Computed values

Compound	Symmetry	Functional	Remark	Result
LaF2Cl	R-3m	HSE06+D3	-	theoretical band gap 7.3 eV
CaSnSeO6	P312, trigonal	DFT (LDA)	-	static dielectric constant 10
GeSi10C	P3m1	SOGGA	without LO-TO splitting	highest zone-center phonon frequency 720 cm-1
MgZn2S3	P-4m2	evGW0@PBEsol	-	theoretical smallest direct gap 3.862 eV